Calculated properties

| Compound | Space group | System | Method | Remark | Result |
|---|---|---|---|---|---|
| alpha-quartz SiO₂ | P3₂21 | palladium-on-silicon substitution (PdSi), N↑ − N↓ equivalent to 1 μB at q = -1 and 0 μB at q = -2, higher-lying local minimum at q = -2 | r²SCAN | a lower electronic state was found; other motions may carry the capture; one vibration describes it poorly; a lower state was found; such barriers missed their lab check, and real ones can be far lower | Marcus barrier for conduction-band electron capture by the -1 charge state 0.14 eV |
| am-InGaZnO₄ | - | O atom (bonded to 1 In, 1 Ga and 1 Zn; 3.66 Å from the defect) at an O vacancy (charge 0; the missing O was bonded to 2 Ga and 2 Zn; nearest metals Ga at 1.4 Å, Zn at 1.6 Å, Zn at 2.3 Å, Ga at 2.4 Å and Zn at 3.5 Å) | LAK on r²SCAN geometries | such values missed their lab check; a learned potential made the glass | ¹⁷O C_Q 4.60 MHz |